SrTiInSi2 (P4/nmm, no. 129)
functional: r²SCAN
formation energy: -0.32 eV per atom

V3Fe3Sn4 (P-1, no. 2)
functional: r²SCAN
density: 7.55 g/cm³
energy above competing phases: 92 meV/atom
cohesive energy: 4.11 eV/atom
states at Fermi level: 0.42 per eV per atom

CsMgF3 (Pm-3m, no. 221)
functional: HSE
calculated band gap: 9.09 eV

ReBr2Cl2 (Fdd2)
functional: r2SCAN+rVV10
volume: 24.6 Å³ per atom